DFT results

MgHgTe2 in I-42d by r2SCAN meta-GGA -> volume 35 A^3/atom
SnGa₄Sb₂Se in I4̄2m by a photodiode's simulation (drift-diffusion, with HSE06's gap and carriers and r2SCAN+rVV10's spectrum) -> PD bandwidth 91.57 GHz, bandwidth-efficiency product (BEP) 82.59 GHz, photodiode saturation current density 34049.1 A/cm², photodiode quantum efficiency (QE) at 940 nm 90 %
Ga₅RuMn₄(103) in P4/mmm by r2SCAN meta-GGA -> work function Φ 4.3 eV
CaCd2As2 in P-3m1, (0001) surface by r2SCAN meta-GGA -> E_surf 0.5 J/m²
4H-strontium manganite by r2SCAN+U -> formation enthalpy -2.5 eV atom⁻¹
Mg₂Na₂O₃ in P2₁/c, temperature: 300 by Boltzmann equation in r2SCAN -> directionally averaged lattice contribution to the thermal conductivity at 300 K (DFT, r2SCAN) 2.54 W/(m·K), lattice thermal conductivity along the least conductive direction at 300 K (BTE, r2SCAN) 1.98 W/(m·K), r2SCAN Boltzmann-transport lattice thermal conductivity anisotropy (highest/lowest direction) at 300 K 1.77, average phonon broadening relative to mode frequency at 300 K from the BTE with the r2SCAN functional 6.09 %, proportion of κ_L due to wave-like phonon tunnelling at 300 K (Boltzmann equation, r2SCAN) 29.42 %
Bi₂Se₂S in Pnma by r2SCAN+rVV10 -> net magnetization 0.0 μB per atom
GeTe₂ (germanium ditelluride) in I4̄2d by HSEsol -> net magnetization 0.0 μB per atom
Hf₃Y₅N₈ in R3̄m by r2SCAN meta-GGA -> volume 13 A^3/atom
ZnMg₂Te₃ in Cc by AMSET without the carriers' screening of phonons (r2SCAN's bands fitted to HSE06's, with spin-orbit coupling) -> POP share of the total hole scattering rate at 600 K (pure crystal) 93 %, p-type power factor anisotropy at 600 K (AMSET, best-axis peak over worst-axis value at the same doping) 1.0, peak thermoelectric power factor (PF) for holes along the most favorable axis calculated with AMSET at 600 K 10.0 μW/(cm K²), AMSET-predicted p-type electrical conductivity at a carrier density of 10¹⁹ cm⁻³ and T = 600 K 19 S/cm, μ_p from AMSET at 600 K and 10¹⁹ holes/cm³ 12 cm²/Vs
pyroxene-type GaBiO₃ by r2SCAN meta-GGA -> crystallographic density D_x 7.77 g/cm3, ΔE vs. competing phases 16 meV/atom, E_coh 4.38 eV atom⁻¹
CsHg2Cl5 in P21/m by G0W0 from r2SCAN (with r2SCAN's spin-orbit coupling added) -> calculated direct bandgap E_g,dir (G0W0 with SOC) 4.96 eV, calculated offset of the smallest direct gap above the band gap in G0W0 with SOC 0.26 eV
CrDy₃O₆ in R3̄ by Boltzmann equation in r2SCAN+U -> relative contribution of phonon coherences to the lattice thermal conductivity at 300 K (BTE, r2SCAN+U) 2.40 %, r2SCAN+U BTE mode-averaged phonon linewidth normalized by frequency at 300 K 1.24 %
CaRbAs in P4/nmm by r2SCAN+rVV10 -> volume 34 A^3/atom
FeNdGe₂(010) in P2₁/m, non-spin-polarized by DFT-LDA -> E_surf 1.5 J/m²
ZnSc₂S in Cmcm by r2SCAN meta-GGA -> volume 18 A^3/atom
MgScAlO4 in R3m, (10-14) surface by r2SCAN meta-GGA (remark: may be polar) -> E_surf 1.7 J/m²
Ti₂Ca₃O₇ in Cmc2₁ by r2SCAN meta-GGA -> bulk modulus B 156 GPa
Hf₅ScSi₄(102) in Amm2 by r2SCAN meta-GGA -> E_surf 2.1 J/m²
Ta3Al in Pm-3n by r2SCAN, for the best-conducting or the mean polarisation (remark: above a zero of ε1 at 1.17 eV that is too damped to count) -> lowest plasmon energy (best-conducting or mean polarization) 19.71 eV
Nb₃Te₄ in P6₃/m by r2SCAN+rVV10 -> net magnetization 0.0 μB per atom
Ni₄MgO₈ in R3̄m, temperature: 300, mass of: Mg, mass: 58.7 by Boltzmann equation in r2SCAN+U, with Mg's mass set to 58.7 -> mean relative phonon linewidth at 300 K (BTE, r2SCAN+U, one element's mass changed) 0.70 %, coherence fraction κ_C/κ_L at 300 K (r2SCAN+U, BTE, one element's mass changed) 1.23 %, τ_4ph⁻¹/τ_tot⁻¹ of heat-carrying modes (300 K, BTE, r²SCAN+U, modified mass for one element) 2.9 %, Λ_50 at 300 K (phonon BTE, r2SCAN+U, mass of one element changed) 84.9 nm
CsPO3 in P21/c by r2SCAN's bands fitted to HSE06's (with spin-orbit coupling) -> input bandgap (HSE06+SOC) 7.29 eV
Zn₃Ba₂Si in Cm by r2SCAN meta-GGA -> bulk modulus B 36 GPa
AgK₅O₂S in P4/mmm by optB86b-vdW -> net magnetization 0.0 μB per atom
TbSbO4 in P-1, (001) surface by r2SCAN meta-GGA -> E_surf 1.2 J/m²
SnZnCuAgTe₄ in I4̄ by r2SCAN+rVV10 -> ΔE vs. competing phases 22 meV/atom
phenacite-type germanium nitride by HSE06, with r2SCAN's spin-orbit correction -> calculated energy gap of the photodiode's absorbing layer 3.74 eV
Mo₂Ca₃O₇ in Cmc2₁ by HSE06 hybrid DFT -> calculated smallest direct band-gap energy E_g,dir 1.64 eV, calculated SOC-corrected band gap 1.52 eV
ordered Ga₀.₂Al₀.₈Sb in Imm2 by QSGW with the vertex -> E_g (QSGW with vertex corrections) 1.83 eV, smallest direct gap in vertex-corrected quasiparticle self-consistent GW 2.03 eV; vs observed: Ga0.2Al0.8Sb (alloy, F-43m): band gap 1.49 eV (300 K, cast ingot, p-type 8.6e17 to 2.8e18 cm-3, optical)
NbMgSc in P4/nmm by r2SCAN meta-GGA -> shear modulus 35 GPa, Young's modulus E 89 GPa
V₁₀Mg₉O₂₄ in P1̄ by r2SCAN+U with independent particles and r2SCAN+U's gap -> polarization anisotropy of the absorption onset 0.22 eV, ε_∞ (IPA) 4.62, abs. coeff. (589 nm) 5.03 per μm, maximum theoretical power conversion efficiency (PCE) of a solar absorber layer 30 nm thick 2.5 %